Computed values

hydroxylated α-Al2O3(0001) surface bearing 15.3 bridging OH per nm², reaction O-ZrCl3* + H2O → O-ZrCl2(OH)* + HCl (co-reactant's ligand exchange; following O-H* + ZrCl4 → O-ZrCl3* + HCl; the grafted Zr is bonded to one O and two OH of the surface), 1.37 nm² cell | r2SCAN+rVV10 | highest occupied level of the slab (before the step, relative to vacuum) -7.09 eV | lowest unoccupied level of the slab (before the step, relative to vacuum) -2.83 eV | highest occupied level of the slab (after the step, with any gaseous product gone, relative to vacuum) -6.64 eV | lowest unoccupied level of the slab (after the step, with any gaseous product gone, relative to vacuum) -1.97 eV
copper (No. 225), V_Cu-H_i associate | r2SCAN (remark: not checked against measurements) | formation energy relative to that of H's most stable site 0.91 eV
a-InGaO (In:Ga = 2:1), O atom (bonded to 2 In and 1 Ga; 3.13 Å from the defect) at an O vacancy (charge +2; the missing O was bonded to 3 Ga; nearest metals Ga at 2.2 Å, Ga at 2.5 Å, Ga at 2.6 Å, Ga at 2.8 Å and Ga at 3.1 Å) | LAK on r2SCAN geometries (remark: such values missed their lab check; a learned potential made the glass; the structure isn't a minimum in HSE06) | quadrupole coupling C_Q of ¹⁷O 3.23 MHz
4H-silicon carbide, S_C-O_C associate, 4H polytype, charge +1, spin 1/2, on the hexagonal site of C and the hexagonal site of C, about C1 symmetry, nucleus: Si with 3 C at 1.83 to 1.85 Å and 1 S at 2.18 Å, 3.05 Å from the atom with the most spin | HSE06 (remark: probably depends on the cell's size; sensitive to the k-mesh; rough, as it's sensitive to the k-mesh; the isotropic part lacks core polarization) | principal ²⁹Si hyperfine value (smallest in size) -1.56 MHz | principal ²⁹Si hyperfine value (middle in size) -2.07 MHz | principal ²⁹Si hyperfine value (largest in size) -17.3 MHz
clean monoclinic ZrO2(-111), ordered monolayer of the alcohol C4H10O (R-OH → RO* + H*, R = butyl, H* on a surface anion), 4.51 molecules per nm², 2 per cell | rev-vdW-DF2 (remark: not checked against measurements; protons moved, so the layer isn't quite the equation's product) | reaction energy per molecule (from the uncoated surface and the gas, negative if favourable) -1.53 eV | reaction energy per area (from the uncoated surface and the gas, negative if favourable) -6.9 eV/nm²
interfacial P at coincident Mo(110)/w-AlN(000-1) (N-terminated), one solute atom per 0.84 nm², matched at 6:5 surface cells, rotated by 19.5°, AlN strained by 1.4% and -0.6% | RPBE (remark: not checked against measurements; an idealized interface, with no sites tried inside the AlN) | segregation energy from a substitutional site in bulk Mo (negative if bound) (most stable site) -1.53 eV
ordered Hf0.5Zr0.5O2 (No. 7), V_O-Ta_Hf associate, polar orthorhombic phase, Hf and Zr in alternate (001) planes, charge 0, spin 1/2, on the O site with 2 Hf and 2 Zr at a mean 2.19 Å, about C1 symmetry, nucleus: O with 2 Hf at 2.03 to 2.13 Å and 1 Zr at 2.16 Å, 3.5 Å from the atom with the most spin | r2SCAN on HSE06 geometries | quadrupole coupling eQVzz/h of ¹⁷O 1.24 MHz | net spin on the atom (in its Voronoi cell) 0.017 electrons
a-GeSe, one H2O molecule, at one cell's bottleneck, centred 2.07 Å from the nearest atom of the undisturbed glass, closest contact H to Se 2.00 Å | rev-vdW-DF2 on r2SCAN+rVV10 geometries (remark: not checked against measurements; a learned potential made the glass; bonds of the glass change; what the saddle joins is unconfirmed; the barrier is only a lower bound for its path; a lower path may be missing) | barrier to permeation (highest point of the easiest path through the glass, relative to the free gas) 0.87 eV | barrier to diffusion (highest point of the easiest path through the glass, relative to the lowest site) 1.13 eV
a-TiSi2O6, one CH4 molecule, at one cell's lowest site, centred 3.24 Å from the nearest atom of the undisturbed glass, closest contact H to O 2.45 Å | rev-vdW-DF2 on r2SCAN+rVV10 geometries (remark: not checked against measurements; a learned potential made the glass) | solution energy (from the free gas, negative if bound) -0.31 eV
gaseous Hacac, name: acetylacetone (enol) | G0W0@ωB97X-D3(BJ)//ωB97X-D3(BJ) (remark: not checked against measurements) | binding energy of occupied level 15 (counted from the highest, with levels of like energy grouped) 23.0 eV | binding energy of occupied level 16 (counted from the highest, with levels of like energy grouped) 24.2 eV | binding energy of occupied level 17 (counted from the highest, with levels of like energy grouped) 25.2 eV | binding energy of occupied level 18 (counted from the highest, with levels of like energy grouped) 31.6 eV | binding energy of occupied level 19 (counted from the highest, with levels of like energy grouped) 33.0 eV
an adlayer of atomic Ni on Ni/Si-terminated NiSi(010) (axes b < a < c), 1.16 nm² cell | optB88-vdW//rev-vdW-DF2 (remark: not checked against measurements; the surface itself rearranges; lies above a mixture of thinner and denser layers in rev-vdW-DF2; may be far too high, as forms that rebuild the surface were set aside) | mean formation energy per adsorbate (13.9 per nm², against Ni(s)) -0.08 eV
ZnF2(110), reaction Zn* + 2 F* + Htfac(g) → Zn vacancy + ZnF(tfac)(g) + HF(g) (tfac = trifluoroacetylacetonate) at a top Zn atom (originally bonded to 5 F), 1.65 nm² cell | r2SCAN+rVV10 (remark: this method missed its lab check on which materials etch) | overall reaction energy per atom removed 3.53 eV
tetragonal SrTiO3(001) (clean, TiO2-terminated), etch step CCl4(g) → CCl3 (on 2 Ti) + Cl (on 1 Ti), where the CCl3 is held only through its Cl, with no bond from its C to the surface (CCl4 breaking its C-Cl bond), 1.21 nm² cell | transition-state theory on RPBE//r2SCAN+rVV10 (remark: not checked against measurements; a spin crossing wasn't calculated; the saddle may be that of another motion) | log10 of the rate of crossing the barrier in s⁻¹ (from the gas at 1 Torr, per free site, 25 °C) -15.7 | log10 of the rate of crossing the barrier in s⁻¹ (from the gas at 1 Torr, per free site, 250 °C) -7.7 | log10 of the rate of crossing the barrier in s⁻¹ (from the gas at 1 Torr, per free site, 600 °C) -3.2
rutile-structured TiO2 with 2 gallium substituted for titanium and 1 missing oxygen atom per 8 formula units, lowest arrangement found, (101) film clamped to the lattice of IrO2, space group P1 | r2SCAN+rVV10 (remark: not checked against measurements; for one orientation of the dopants; the film keeps a shear from its dopants' order) | strain imposed on the film's plane through the basal lattice constant (positive if tensile) -2.33 % | strain imposed on the film's plane through lattice constant c (positive if tensile) 6.29 %
titanium disilicide (No. 70), Ni randomly substituted for Ti, 2.9 per 100 lattice sites, or 9% of the Ti sites | PBEsol | density of states at the Fermi level 0.37 states/(eV atom)
zirconium nitride (No. 225), in compression along [100], other stresses relaxed | r2SCAN (remark: past the first instability in r2SCAN) | transverse strain (along [010], at 23.5% compressive strain) 9.8 % | transverse strain (along [010], at 24% compressive strain) 10.8 % | transverse strain (along [010], at 24.7% compressive strain) 12.0 % | transverse strain (along [010], at 25% compressive strain) 13.6 %
IrO2 (P42/mnm), cleavage on the (100) plane, rutile-type structure, cut between atomic planes 0.53 Å apart, with O outermost on both sides | RPBE on rescaled r2SCAN geometries (remark: not checked against measurements; may be of another magnetic state) | relaxed work of separation (both faces together, in the 1×1 cell) 3.20 J/m² | rigid work of separation (both faces together, unrelaxed) 3.60 J/m² | peak traction (in rigid separation, estimated at r2SCAN's peak opening) 33.5 GPa
iridium monosilicide (No. 62), vacancy-mediated Ir self-diffusion, self-diffusion, axes b < a < c | optB86b-vdW on r2SCAN geometries (remark: not checked against measurements; an upper bound; activation energies built on it missed their lab check) | migration barrier (in all three dimensions) 2.65 eV
NH* → H* + N* on NH-precovered Ir(211) (9.1 NH/nm²), 1.09 nm² cell | rev-vdW-DF2 (remark: not checked against measurements; the layer rearranges into a higher form than its reference, and a lower one may exist) | reaction energy (each species adsorbed separately) 0.37 eV
amorphous In-Zn oxide (In:Zn = 1:2), O atom (bonded to 1 In and 3 Zn; 3.52 Å from the defect) at an O vacancy holding one H (charge -1; as H on metal; the missing O was bonded to 2 In and 2 Zn; nearest metals Zn at 1.9 Å, In at 2.1 Å, Zn at 2.4 Å, In at 2.5 Å and Zn at 2.9 Å) | r2SCAN (remark: such values missed their lab check; a learned potential made the glass; it may ionize in a larger cell; metals trap two of the electrons, and in HSE06 such forms are almost never as stable as charge +1; includes a lasting rearrangement of the glass) | quadrupole coupling C_Q of ¹⁷O -1.74 MHz | field-gradient asymmetry η 0.71
β-gallium oxide, V_O-Zn_Ga associate, charge -1, on the O site with 3 Ga at 1.84 to 1.94 Å and the Ga site with 6 O at 1.94 to 2.07 Å | r2SCAN (remark: the vacancy's electrons may be shared out unevenly) | Bader charge of O (mean over 2 atoms 2.3 Å from the defect's centre) -1.29 e | Bader charge of Ga (mean over 2 atoms 2.3 Å from the defect's centre) 1.31 e | Bader charge of O (mean over 2 atoms 2.4 Å from the defect's centre) -1.30 e | Bader charge of O (one atom 2.9 Å from the defect's centre) -1.31 e | Bader charge of O (one atom 3.0 Å from the defect's centre) -1.31 e | Bader charge of O (mean over 3 atoms 3.1 Å from the defect's centre) -1.30 e
gaseous CoCp(PMe3)⁺, cation of: (cyclopentadienyl)(trimethylphosphine)cobalt | ωB97M-V//ωB97X-D3(BJ) | ground-state spin multiplicity 4
protolytic cleavage of a ligand from SnCl4 by HN(CH3)2 yielding Sn(N(CH3)2)Cl3 and HCl in the gas phase | PBE0-D3(BJ)//ωB97X-D3(BJ) | reaction enthalpy at 298 K 63.1 kJ/mol
amorphous In-Ga oxide (In:Ga = 3:1), O atom (bonded to 4 In; 2.85 Å from the defect) at an O vacancy (charge 0; the missing O was bonded to 4 In; nearest metals In at 1.5 Å, In at 2.2 Å, In at 2.2 Å, In at 2.5 Å and In at 3.7 Å) | HSE06 on r2SCAN geometries (remark: such values missed their lab check; a learned potential made the glass) | quadrupole coupling C_Q of ¹⁷O -1.95 MHz